First-principles data

InGaZnO4 (amorphous, low density, 4.75 g/cm³), In atom (neighbours O at 2.01, 2.05, 2.10, 2.14 and 2.49 Å; nearest metal Zn at 2.91 Å; 2.79 Å from the defect) at interstitial H (charge 0; as H on metal; nearest metals In at 2.3 Å, In at 2.5 Å, In at 2.6 Å, Ga at 2.7 Å and In at 2.8 Å) by r2SCAN (remark: a learned potential made the glass; the structure isn't a minimum in HSE06; this method's Ga and In couplings were 30 to 70% too small in two measured radicals; the isotropic part lacks core polarization; this form is never the stable one in HSE06) → ¹¹⁵In Fermi contact hyperfine coupling -56.1 MHz, ¹¹⁵In hyperfine interaction along the principal axis of weakest coupling -54.6 MHz, intermediate-magnitude principal value of the ¹¹⁵In hyperfine tensor -56.2 MHz, principal hyperfine parameter A_ii of ¹¹⁵In (largest in magnitude) -57.5 MHz